First-principles data

amorphous Si46N32C26H28 (SiCN:H, [H] = 21 at.%), reaction Si-N + NH3 → Si-NH2 + H-N of one molecule with one Si-N bond, at one 1.84 Å bond picked for a low transition state, with the attacked Si bonded to 1 N and 3 C, and the leaving N to 3 Si at angles of 84° and 132° to the bond, before the molecule comes | r2SCAN+rVV10 (remark: the glass is a bond-switching model) | net charge on the attacked Si by Bader partitioning: 2.76 e | net Bader charge on the departing N: -2.22 e
interstitial oxygen in amorphous InGaZnO4 quenched at 270 K/ps, at a site where it rests at charge 0 as a peroxide ion, with O bonded to Ga at 1.84 Å, Zn at 2.01 Å, and O bonded to In at 2.13 Å, Fermi level at the conduction band minimum, against ½O2 | HISS (remark: a learned potential made the glass; not checked against measurements, and a related check on crystals missed; a single hole may be bound too weakly; one site in one model; a lower form of another sort isn't counted) | E_f (q = -1): -0.19 eV
carborundum [P63mc], arsenic substituting for carbon at a double Shockley-type stacking fault on (0001), (6,2) in Zhdanov notation,, 4H polytype, Zhdanov stacking sequence running towards the silicon face, in the +1 charge state | PBEsol on rescaled r2SCAN geometries (VASP) (remark: not checked against measurements; uncertain by about 0.01 eV from the potential step across the fault) | energy change on moving the guest from a bulk cubic site on its lower-energy side of the polar fault to the site nearest the fault plane (negative if bound): 0.184 eV | energy change on moving the guest from a bulk cubic site on its lower-energy side of the polar fault to the lowest-energy site near the fault (negative if bound): 0.014 eV
LuNi [Pnma], r2SCAN structure, axes b < c < a | r2SCAN+SOC + Boltzmann transport with a constant mean free path (remark: not checked against measurements) | orbital MR (B ⊥ I, Bλ = 100 T nm, three-axis average): 1.9 % | orbital MR (B ⊥ I, Bλ = 1000 T nm, three-axis average): 45 % | orbital magnetoresistance with field parallel to current (average of three axes, B times mean free path = 100 T nm): 0.57 % | orbital magnetoresistance with field parallel to current (average of three axes, B times mean free path = 1000 T nm): 12 %
W–O bond cleavage in WO2(OH)-OWO2OH (a cluster model of WO3) by aqueous NH2OH attacking through its O atom, 3 additional explicit H₂O, etchant at 1 mol L⁻¹, path starting with binding of the new group at the metal center | r2SCAN-D4/SMD//B3LYP-D4 (remark: this method missed its lab check; rough, as its top isn't a saddle; B3LYP-D4 and ωB97M-V disagree, so the saddle may be misplaced; the metal has fewer neighbors than in many solids, so may react far more easily than its film; the metal may hold too few waters; ωB97M-V's barriers on metals are below measured ones; forms with a further bridge, which can be much lower, were left out) | Δ‡G at 25 °C (greatest increase from the reactants or any preceding local minimum): 54.8 kJ mol⁻¹ | common logarithm of the transition-state theory (TST) rate per bond per second in 1 molar etchant at 25 °C: 3.2
θ-aluminum(III) oxide [C2/m], aluminum vacancy defect (v_Al), net charge 0, electron spin 3/2, host Al site with 4 bonds to O averaging 1.77 Å, symmetry close to C2 | DD-PBE0 on HSE06 geometries (remark: the ground state is unsure) | total spin population on the Al atoms: -0.05 electrons | total spin population on the O atoms: 3.05 electrons
reaction Rh(cod)* + O* → Rh* + cyclo[CH(O)CH2CH2CHCHCH2CH2CH]* on Rh(111), cod: 1,5-cyclooctadiene | RPBE//rev-vdW-DF2 (remark: a much lower path may exist; only an estimate, as no saddle converged) | Ea relative to separately adsorbed reactants: 3.21 eV
gaseous Hf(iPr)Cl3, name: trichloro(isopropyl)hafnium | ωB97M-V without VV10//ωB97X-D3(BJ) | electric dipole moment: 1.59 D
amorphous mixed oxide of indium, gallium and zinc in the atomic proportions 5:1:3, In atom (neighbours O at 2.11, 2.16, 2.17, 2.21 and 2.46 Å; nearest metal Zn at 3.02 Å; 2.11 Å from the defect) at an O vacancy (charge +1; the missing O was bonded to 3 In and 1 Zn; nearest metals Zn at 1.9 Å, In at 2.1 Å, In at 2.2 Å, In at 2.8 Å and Zn at 3.0 Å) | HSE06 on r2SCAN geometries (remark: not checked against measurements; a learned potential made the glass; it may ionize in a larger cell; this method's Ga and In couplings were 30 to 70% too small in two measured radicals; the isotropic part lacks core polarization; this form is never the stable one in HSE06) | A_iso(¹¹⁵In): 1776 MHz | ¹¹⁵In HFCC (smallest-magnitude principal component): 1733 MHz | ¹¹⁵In hyperfine coupling tensor principal component (intermediate in magnitude): 1734 MHz | principal ¹¹⁵In hyperfine coupling constant of greatest magnitude: 1861 MHz
vitreous As2Se3, reaction As-As + H2O → As-OH + H-As of one molecule with one As-As bond, at one 2.48 Å bond picked as typical, with the attacked As bonded to 2 Se and 1 As, and the leaving As to 2 Se and 1 As at angles of 87° and 88° to the bond | rev-vdW-DF2 on r2SCAN+rVV10 geometries (remark: barely checked against measurements; a learned potential made the glass; other bonds change too; probably about 0.2 eV too low, to judge by coupled cluster on molecules) | saddle-point energy (isolated molecule + pristine glass taken as zero): 1.70 eV | Ea (from the molecule's lowest state next to the bond): 2.13 eV
MeCHO adsorbed on amorphous SiO2 with 4.1 F per nm², intact molecule, surface coverage 0.69 nm^-2 | rev-vdW-DF2//r2SCAN+rVV10 (remark: not checked against measurements; one small patch, and a learned potential made the glass; the surface is metastable, as it has a lower form; at best metastable, as a reacted form is lower in r2SCAN+rVV10) | adsorption energy, defined as E(adsorbate/surface) − E(surface) − E(free adsorbate): -0.42 eV
SiF4 on monoclinic HfO2(001) after fluorination to 7.6 bridging F per square nanometre, intact molecule, surface coverage 0.95 nm^-2 | ωB97M-V//r2SCAN+rVV10 (remark: not checked against measurements; one of several forms of this termination; the surface is metastable, as it has a lower form; at best metastable, as a reacted form is lower in r2SCAN+rVV10) | adsorption energy, defined as E(adsorbate/surface) − E(surface) − E(free adsorbate): -1.26 eV
inward migration of N at the ZrSi2(021) surface with Si termination, axes c < a < b, 1.6 N atoms/nm², from its most stable site on the surface to that up to 2.58 Å deep | r2SCAN+rVV10 on rescaled rev-vdW-DF2 geometries (remark: not checked against measurements) | overall ΔE‡ (no ZPE correction): 1.62 eV
Nb3Si [I-4], r2SCAN structure | DFT-HSE06 | G/A (ballistic) across (001): 0.137 ×10¹⁵ S/m² | G/A (ballistic) across (100): 0.207 ×10¹⁵ S/m² | G/A (ballistic) across (110): 0.205 ×10¹⁵ S/m² | G/A (ballistic) across (101): 0.156 ×10¹⁵ S/m² | G/A (ballistic) across (111): 0.167 ×10¹⁵ S/m²
the gas-phase reaction TeH(SH) → TeH + SH | a collision-limit estimate on ωB97M-V//PBE0-D3(BJ) (remark: not checked against measurements; spin-orbit coupling is treated only roughly) | upper limit of log10 k∞ (k∞ in s⁻¹) at 200 °C: -6.7 | upper limit of log10 k∞ (k∞ in s⁻¹) at 300 °C: -2.7 | upper limit of log10 k∞ (k∞ in s⁻¹) at 400 °C: 0.1
dissociative electron attachment to gas-phase Sc(SH) giving SH⁻ and Sc | PBE0-D3(BJ)//ωB97X-D3(BJ) (remark: not checked against measurements; a ground state's spin is unsure) | thermodynamic energy threshold E_thr at 0 K: 1.16 eV
isolated K⁰–Hf⁰ atom pair, pair energy minus the sum of the isolated-atom energies, lowest state found | scalar-relativistic CCSD(T) (remark: not checked against measurements; lacks spin-orbit coupling, which matters here) | interatomic potential at 1.6 Å: 15.42 eV | interatomic potential at 1.8 Å: 7.715 eV | interatomic potential at 2 Å: 4.007 eV | interatomic potential at 2.2 Å: 2.201 eV | interatomic potential at 2.4 Å: 1.237 eV | interatomic potential at 2.6 Å: 0.676 eV
decomposition of surface-bound SiH2Cl to surface-bound SiH2 and chlorine adatom on Ni(111) | r2SCAN+rVV10//rev-vdW-DF2 (remark: the same calculation in rev-vdW-DF2 missed its lab check) | energy barrier for the surface reaction from the adsorbed initial state: 0.24 eV
amorphous In-Ga-Zn oxide (In:Ga:Zn = 10:1:1), O atom (bonded to 3 In and 1 Zn; 2.59 Å from the defect) at interstitial H (charge -1; as H on metal; nearest metals In at 2.0 Å, In at 2.0 Å, In at 2.5 Å, In at 3.0 Å and Zn at 3.1 Å) | DFT-r2SCAN (remark: not checked against measurements; a learned potential made the glass; usually not the lowest form at this charge; without the cell's charged background, about 0.2 eV higher per unit of positive charge; with the core hole its sign may differ) | initial-state oxygen 1s core-electron binding energy minus its mean value in the film without defects: 0.08 eV | O 1s binding energy shift in the initial-state approximation, relative to the same atom without the defect: -0.28 eV
gas-phase dissociative electron attachment e⁻ + Zr(NH2)2(NMe2) → Zr(NH2)(NMe2) + NH2⁻ | CCSD(T)//ωB97X-D3(BJ) (remark: not checked against measurements; a ground state's spin is unsure) | thermodynamic energy threshold E_thr at 0 K: 3.79 eV
hydrogenated amorphous silicon nitride (a-SiN:H, 20 at.% H, Si44N62H26 supercell), reaction Si-H + NH3 → Si-NH2 + H2 of one molecule with one Si-H bond, one bond (1.48 Å) selected as representative, nearest neighbors of the attacked Si: H 1.48 Å, N 1.71 Å, N 1.75 Å, N 1.75 Å, leaving H bonded to 1 Si | PBE0-D3(BJ) on r2SCAN+rVV10 geometries (remark: not checked against measurements; the glass is a bond-switching model) | energy of the pre-reaction complex relative to the gas-phase molecule and the bare glass: -0.19 eV
gas-phase silylation reaction TaF5 + Si2H6 → Ta(SiH3)F4 + SiH3F | transition-state theory with Eckart tunneling on PBE0-D3(BJ)//ωB97X-D3(BJ) (remark: not checked against measurements) | log10(k∞/cm³ molecule⁻¹ s⁻¹) at 100 °C: -29.1 | log10(k∞/cm³ molecule⁻¹ s⁻¹) at 200 °C: -26.0 | log10(k∞/cm³ molecule⁻¹ s⁻¹) at 300 °C: -24.0 | log10(k∞/cm³ molecule⁻¹ s⁻¹) at 400 °C: -22.5
water-solvated Sn(OH)3-OSn(OH)2CH3, dash indicates the target bond, before onset of attack | ωB97M-V/SMD//B3LYP-D4 | WBI(Sn–O_leaving): 0.71 | IAO partial charge of the central Sn: 2.01 e | net atomic charge of the leaving O from IAO population analysis: -1.04 e | energy of the highest occupied molecular orbital: -10.834 eV | LUMO energy (may be a diffuse state): -0.258 eV
iridium [Fm-3m], free-standing (111) nanofilm (thickness 1.78 nm), slab of 8 atomic layers, ordered H adlayer (7.8 atoms/nm²) on the top surface, 300 K, transport along [10-1], projected onto atomic spheres | DFT-r2SCAN | G_ads/G_total (ballistic, adsorbed H): 0.1 % | layer-resolved ballistic conductance fraction (layer 1 from the top): 12.0 % | layer-resolved ballistic conductance fraction (layer 2 from the top): 11.7 % | layer-resolved ballistic conductance fraction (layer 3 from the top): 11.4 % | layer-resolved ballistic conductance fraction (layer 4 from the top): 11.5 % | layer-resolved ballistic conductance fraction (layer 5 from the top): 11.5 %
β-Si3N4(0001) with 6.0 OH and 6.0 NH per nm², carrying the product of Mo(CO)6 → Mo(CO)5* + CO, reaction Mo(CO)5* + H2 → Mo(CO)5(H2) (which leaves the surface), 1.50 nm² cell, gas at 10 Pa | transition-state theory on HSE06-D3(BJ)//r2SCAN+rVV10 (remark: not checked against measurements; the slab has a lower form) | log10 k_des (k_des in s⁻¹) for the gaseous product at 250 °C: 13.0
hydroxylated (-111) surface of monoclinic ZrO2, bearing 4.5 bridging OH groups per square nanometre, reaction O-Hf(NEtMe)3* + H2O → O-Hf(NEtMe)2(OH)* + HNEtMe (co-reactant's ligand exchange; following O-H* + Hf(NEtMe)4 → O-Hf(NEtMe)3* + HNEtMe; the grafted Hf is bonded to two O of the surface), A = 1.33 nm² per surface cell | r2SCAN+rVV10 (remark: this method missed its lab check on barriers; a higher saddle may lie on the way; the barrier may be largely the molecule's release from another site) | activation energy with respect to the adsorbed reactant: 1.12 eV | apparent barrier referenced to separated reactants: -0.19 eV | Ea,rev (from adsorbed products): 0.67 eV
amorphous In-Ga-Zn oxide (In:Ga:Zn = 2:2:1), O atom (bonded to 1 In, 1 Ga and 1 Zn; 2.29 Å from the defect) at interstitial H (charge +1; as a hydroxyl; nearest metals In at 2.6 Å, In at 2.8 Å, In at 2.9 Å, In at 3.0 Å and Ga at 3.1 Å) | HSE06 on r2SCAN geometries (remark: such values missed their lab check; a learned potential made the glass) | ¹⁷O quadrupolar coupling constant C_Q: 5.57 MHz
SiCl3CH3(ads) on TaSi2(10-12) with Si termination | r2SCAN+rVV10//rev-vdW-DF2 (remark: the same calculation in rev-vdW-DF2 missed its lab check on binding energies) | harmonic-oscillator adsorption free energy at 10 Pa, 200 °C: 0.78 eV | harmonic-oscillator adsorption free energy at 10 Pa, 300 °C: 1.01 eV | harmonic-oscillator adsorption free energy at 10 Pa, 400 °C: 1.25 eV
single Hf atom adsorbed on a suspended h-BN monolayer | DFT-HSE06 | stable charge state at midgap Fermi level: 0.00 e | q_max (stable charge states): 1 e | most negative thermodynamically stable charge: -1 e
ordered In0.75Al0.25As [P-43m], gallium replacing indium (Ga_In), ordered compound, μi set to the pure elements | DFT-HSE06 (remark: not checked against measurements) | defect formation energy E^f for a mid-gap Fermi level: -0.17 eV | most stable charge state with the Fermi level at midgap: 0.00 e | energy of formation for net charge 0 with the electron chemical potential at the VBM: -0.17 eV
amorphous ZrO2 on amorphous SiO2, Zr atom (bonded to 6 O at 1.95 to 2.21 Å; 0.1 Å into the amorphous ZrO2 from the interface) in a stack | PBEsol ΔSCF on HSE06 geometries (remark: atoms' shifts narrowly missed their lab check; one small model of the interface) | Zr 3d binding energy shift relative to the average inside the amorphous ZrO2: 0.06 eV | Zr 3d XPS shift (initial-state part, referenced to the average peak position inside the amorphous ZrO2 film): -0.28 eV | final-state contribution to the Zr 3d core-level shift relative to the mean line inside the amorphous ZrO2: 0.34 eV
In-Ga-O in the amorphous phase (In:Ga at. ratio 2:1), O atom (bonded to 2 In and 2 Ga; 3.44 Å from the defect) at an O vacancy holding one H (charge -1; as H on metal; the missing O was bonded to 2 In and 1 Ga; nearest metals In at 1.4 Å, In at 1.9 Å, Ga at 2.2 Å, In at 3.4 Å and In at 3.4 Å) | DFT-r2SCAN (remark: not checked against measurements; a learned potential made the glass; metals trap two of the electrons, and in HSE06 such forms are almost never as stable as charge +1; without the cell's charged background, about 0.2 eV higher per unit of positive charge; with the core hole its sign may differ) | initial-state oxygen 1s core-electron binding energy minus its mean value in the film without defects: 0.26 eV | O 1s binding energy shift in the initial-state approximation, relative to the same atom without the defect: -0.07 eV